Computed values

| formula | symmetry | case | theory | result |
|---|---|---|---|---|
| La2O6S | C2/c | +1.6% biaxial strain parallel to (010), zero out-of-plane strain | GGA-PBE | avg. NN distance r_NN 1.896 Å; d_min(O–first shell) 1.489 Å; largest O–ligand distance in the first coordination shell 2.461 Å |
| Mg4AsBr5 | P-62m | - | GGA-PBEsol | formation energy -1.27 eV per atom |